Calculated properties

Task: estimate the GGA-PBE result for Sc3CuB (space group R-3c, no. 167).
Answer: mass per unit volume 3.63 g/cc, signed distance to the hull of all other phases (positive above) 272 meV/atom, cohesive energy of the solid 4.53 eV atom⁻¹ and electronic density of states at the Fermi level N(E_F) 1.54 per eV per atom

Q: What does r²SCAN give for PaFeSb (space group F-43m, no. 216)?
A: The mass per unit volume is 10.63 g/cc, the signed distance to the hull of all other phases (positive above) is 89 meV/atom and the cohesive energy of the solid is 4.85 eV atom⁻¹.

Task: estimate the GGA-PBEsol result for RbLiCd2Bi2 (space group P-3m1, no. 164).
Answer: mass per unit volume 6.71 g/cc and electronic density of states at the Fermi level N(E_F) 0.06 per eV per atom

Q: What does r²SCAN+rVV10 give for ordered TlI0.5Cl0.5 (space group Fm-3m, no. 225)?
A: The mass per unit volume is 7.36 g/cc, the signed distance to the hull of all other phases (positive above) is 39 meV/atom and the cohesive energy of the solid is 2.80 eV atom⁻¹.

Task: estimate the r²SCAN+rVV10 result for BaLaSb (space group I4/mmm, no. 139).
Answer: mass per unit volume 5.81 g/cc, cohesive energy of the solid 4.17 eV atom⁻¹ and electronic density of states at the Fermi level N(E_F) 0.929 per eV per atom

Q: What does r²SCAN+rVV10 give for Na3As (space group Fm-3m, no. 225)?
A: The mass per unit volume is 2.73 g/cc, the signed distance to the hull of all other phases (positive above) is 36 meV/atom and the cohesive energy of the solid is 2.12 eV atom⁻¹.
Experimentally, Na3As (P63/mmc) has a density of 2.37 g/cm³ (X-ray density).

Task: estimate the r²SCAN result for AcScS3 (space group Pnma, no. 62).
Answer: mass per unit volume 5.35 g/cc and cohesive energy of the solid 5.68 eV atom⁻¹

Task: estimate the r²SCAN+rVV10 result for TlBiCl4 (space group P2/c, no. 13).
Answer: mass per unit volume 4.96 g/cc and cohesive energy of the solid 2.92 eV atom⁻¹

Task: estimate the r²SCAN result for Cr4AlB4 (space group Immm, no. 71).
Answer: mass per unit volume 5.83 g/cc, signed distance to the hull of all other phases (positive above) -10 meV/atom, cohesive energy of the solid 5.12 eV atom⁻¹ and electronic density of states at the Fermi level N(E_F) 0.33 per eV per atom

Task: estimate the r²SCAN+rVV10 result for KBaInBr4 (space group I212121).
Answer: mass per unit volume 4.38 g/cc, signed distance to the hull of all other phases (positive above) 24 meV/atom and cohesive energy of the solid 3.52 eV atom⁻¹

Q: What does r²SCAN+D4 give for 3R-WS2 (space group R3m)?
A: The mass per unit volume is 7.53 g/cc and the signed distance to the hull of all other phases (positive above) is -920 meV/atom.
In the lab, WS2 (R3m) shows a density of 7.73 g/cm³ (3R).

Q: What does r²SCAN give for LiHf2N3 (space group Immm)?
A: The mass per unit volume is 9.93 g/cc, the signed distance to the hull of all other phases (positive above) is -103 meV/atom and the cohesive energy of the solid is 6.56 eV atom⁻¹.

Q: What does r²SCAN give for K3V5O14 (space group P31m, no. 157)?
A: The mass per unit volume is 3.02 g/cc, the signed distance to the hull of all other phases (positive above) is -12 meV/atom and the cohesive energy of the solid is 5.53 eV atom⁻¹.

Task: estimate the r²SCAN+rVV10 result for YSnAs2 (space group P4/mmm, no. 123).
Answer: mass per unit volume 6.08 g/cc, cohesive energy of the solid 4.35 eV atom⁻¹ and electronic density of states at the Fermi level N(E_F) 0.235 per eV per atom

Task: estimate the r²SCAN+rVV10 result for W3P2Se6F6 (space group P321, no. 150).
Answer: mass per unit volume 5.61 g/cc, signed distance to the hull of all other phases (positive above) 52 meV/atom and cohesive energy of the solid 4.64 eV atom⁻¹

Task: estimate the r²SCAN result for scheelite LuVO4.
Answer: mass per unit volume 7.09 g/cc, signed distance to the hull of all other phases (positive above) 21 meV/atom and cohesive energy of the solid 6.62 eV atom⁻¹
In the lab, LuVO4 (zircon type, I41/amd) shows a density of 6.23 g/cm³.